First-principles data

Within HSE06, trigonal RbPSe3 in P3_121 (remark: or more) is found to have a m_h* in the heaviest direction (HSE06) of 50 m_0.
Within HSE06, tetragonal AgIn5Se4S4 in P-42m (remark: or more) is found to have a m_h* in the heaviest direction (HSE06) of 50 m_0.